First-principles data

vdW-DF-cx run on chalcopyrite CuGaS2 (I-42d) finished: B0 = 84 GPa [observed: bulk modulus = 94 GPa (chalcopyrite)]